DFT results

a mean-field microkinetic model on rev-vdW-DF2 (worse than guessing on published processes) gives thermal ALD of Rh on Rh(111) from Rh(CH2CHCH2)(CO)2, then HI, then H2 (doses: 10 Pa for 2 s then 100 Pa for 10 s then 100 Pa for 10 s, with 5 s purges) (remark: this model missed its lab check; the model has no sink for the precursor's carbon, so any that stays limits growth; by-products leave only because the model's crowding weakens their binding; self-limited growth) a net Rh atom uptake per ALD cycle at 100 °C of 0.35 atoms/nm² and a net Rh atom uptake per ALD cycle at 200 °C of 3.9 atoms/nm².